{"compound": "Bi at the coincidence interface of Cu(111) with O-terminated α-Al2O3(0001)", "system": "most stable site, one solute atom per 0.72 nm², matched at 13:4 surface cells, rotated by 13.9°, Al2O3 strained by -4.2% and -4.2%", "method": "r²SCAN", "remark": "an idealized interface, with no sites tried inside the Al2O3; the host has moments that may be an artifact", "nearest O neighbour distance from the Bi solute [Å]": 2.02, "nearest Cu neighbour distance from the Bi solute [Å]": 2.58, "net Bader charge of the Bi solute [e]": 1.73, "Voronoi volume of the Bi solute [Å^3]": 13.1}